Simulation summary

Compound, System, Theory, Remark, Mo 3d5/2 core-level shift vs. Mo bonded to 6 C in gaseous molybdenum hexacarbonyl (adsorbate-free surface work function added) [eV]
bare TiSi2 (001) substrate (C54 phase), "Mo atom (bonded to 6 C) of intact adsorbed Mo(CO)6, surface coverage 0.64 nm⁻²", RPBE ΔSCF on r2SCAN+rVV10 geometries, "not checked against measurements; the thin slab distorts; the surface is metastable, as it has a lower form; at best metastable, as a reacted form is lower; less sure for a transition metal in a compound", -3.07